First-principles data

| Crystal | Space group | System | Theory | Remark | Result |
|---|---|---|---|---|---|
| ligand dissociation step *Hf(N(CH₃)₂)4 → *Hf(N(CH₃)₂)3 + *N(CH₃)₂ over the Hf–N-terminated HfN (100) facet | - | - | optB88-vdW//rev-vdW-DF2 | this method puts whole depositions too far uphill; the program warned about an electronic state | reaction energy with each species adsorbed separately -0.20 eV |
| Ti-doped tetragonal Hf₀.₅Zr₀.₅O₂ (P42/nmc) with 6.25% of the cation sites substituted | - | σ = 0, single SQS configuration, Hf₁₅Zr₁₅Ti₂O₆₄ | HSE06 on r2SCAN+rVV10 geometries | the same calculation in r2SCAN+rVV10 missed its lab check | energy referenced to the polar Pca21 structure 37.4 meV per formula unit |
| amorphous 2:1:2 indium-gallium-zinc oxide | - | O atom (bonded to 3 In and 1 Zn; 3.19 Å from the defect) at an O vacancy (charge 0; the missing O was bonded to 2 In and 2 Zn; nearest metals In at 2.0 Å, In at 2.2 Å, Zn at 2.6 Å, Zn at 3.1 Å and In at 3.7 Å) | r²SCAN | not checked against measurements; a learned potential made the glass; it may ionize in a larger cell; with the core hole its sign may differ | ΔEB(O 1s, initial state) with respect to the pristine-film O average -0.43 eV; initial-state O 1s core-level binding energy shift relative to the same atom in the defect-free structure -0.02 eV |
| the reaction Ti(CH2)(CH3)* → Ti(CH3)* + CH2* on Si-terminated C54-TiSi2(111) | - | - | harmonic transition-state theory on rev-vdW-DF2 | this method missed its lab check on barriers | lg(k_fwd/s⁻¹) at 200 °C 7.5; lg(k_fwd/s⁻¹) at 300 °C 8.6; lg(k_fwd/s⁻¹) at 400 °C 9.4; log10 of the reverse rate constant in s⁻¹ at 300 °C, per site at unit coverages 7.8 |
| 3C-SiC | F-43m | N migration by the interstitial mechanism, path: the lowest for long-range travel, charge +1 | HSE | a change of spin could lower the barrier; not checked against measurements | lowest principal component of the activation elastic dipole tensor, transition state minus the orientation average of the ground state (positive if the crystal expands) -11.9 eV; ΔP2 (ΔP1 ≤ ΔP2 ≤ ΔP3), principal values of the saddle-point elastic dipole minus the orientation-averaged ground-state dipole, positive = expansive -3.9 eV; largest eigenvalue of ΔPij = Pij(saddle) − ⟨Pij(ground state)⟩ averaged over orientations (positive for lattice expansion) 9.1 eV |
| 8-monolayer-thick MoS₂ film with AbA BcB CaC AbA BcB CaC AbA BcB stacking order | - | stacking written from the bottom layer up, anion sites capitalized | HSE06-D3(BJ) on r2SCAN+rVV10 geometries | not checked against measurements | potential step ΔV (upper minus lower vacuum) -365.3 mV; P_2D (out of plane, positive upward) -3.234 pC/m |
| gas-phase dissociative ionization e⁻ + tBuOH → tBu⁺ + OH + 2 e⁻ | - | parent molecule: tert-butanol | r2SCAN-D4//ωB97X-D3(BJ) | - | thermochemical onset at 0 K 10.50 eV |
| WCl₄(NCO)⁻ formation by electron attachment to gas-phase WCl₅(NCO) with loss of a neutral chlorine atom | - | - | ωB97M-V//ωB97X-D3(BJ) | not checked against measurements; far from the other functionals | thermochemical onset at 0 K -1.59 eV |